Compound & Symmetry & System & Functional & Remark & Result \\
\hline
Co8 Pt3 & C2/m & - & r2SCAN+rVV10 & - & middle principal plasma frequency normalised by the highest 0.94; total solar absorptance of a smooth, flat surface 30 %; daylight transmittance at a film thickness of 10 nm 18 %; −ε1/ε2 at 633 nm 0.41; reflectivity at 633 nm 65 %; difference in %R between polarizations (λ = 633 nm) 1 points \\
Na13Cd3 & Amm2 & - & r2SCAN+rVV10 & - & middle principal plasma frequency normalised by the highest 0.93; total solar absorptance of a smooth, flat surface 14 %; daylight transmittance at a film thickness of 10 nm 62 %; −ε1/ε2 at 633 nm 3.62; reflectivity at 633 nm 87 %; difference in %R between polarizations (λ = 633 nm) 3 points \\
Sb4 Se4 Si1 & P-3m1 & - & r2SCAN+D4 & only rough, in a semimetal & middle principal plasma frequency normalised by the highest 1 \\
Ba1 Ge2 Pd1 & Pmmn & - & DFT-r2SCAN & - & middle principal plasma frequency normalised by the highest 0.90; total solar absorptance of a smooth, flat surface 53 %; daylight transmittance at a film thickness of 10 nm 37 %; −ε1/ε2 at 633 nm 0.00; reflectivity at 633 nm 42 %; difference in %R between polarizations (λ = 633 nm) 6 points \\
ordered HgSe0.75S0.25 & P-4m2 & - & r2SCAN+rVV10 & only rough, in a semimetal & middle principal plasma frequency normalised by the highest 1 \\
O2 Pb1 & Pnma & - & r2SCAN+rVV10 & only rough, in a semimetal & middle principal plasma frequency normalised by the highest 0.90 \\
Ca1 Cu1 P1 & P63/mmc & wavelength: 827, thickness: 10 & DFT-r2SCAN & only rough, in a semimetal & middle principal plasma frequency normalised by the highest 1 \\
B2 LaIn & - & - & DFT-r2SCAN & - & middle principal plasma frequency normalised by the highest 1; total solar absorptance of a smooth, flat surface 38 %; daylight transmittance at a film thickness of 200 nm 0.00 %; −ε1/ε2 at 555 nm 0.31; reflectivity at 555 nm 61 %; difference in %R between polarizations (λ = 555 nm) 0 points \\